Simulation summary

| Compound | Space group | Case | Method | Smallest-magnitude principal value of the ⁷Li hyperfine tensor [MHz] | ⁷Li A-tensor eigenvalue with the second-largest absolute value [MHz] | ⁷Li A-tensor eigenvalue with the largest absolute value [MHz] |
|---|---|---|---|---|---|---|
| indium gallium zinc oxide InGaZnO4 | P2/m | defect pair of Li on the Zn site and F on the O site, Ga and Zn ordered in rows, charge +2, spin 1, on the O site with 3 In and 1 Zn at a mean 2.12 Å, about C1 symmetry, nucleus: Li with 4 O at 1.87 to 2.11 Å and 1 F at 2.04 Å, part of the defect, 1.96 Å from the atom with the most spin | HSE06 hybrid DFT | 0.29 | -3.60 | -5.00 |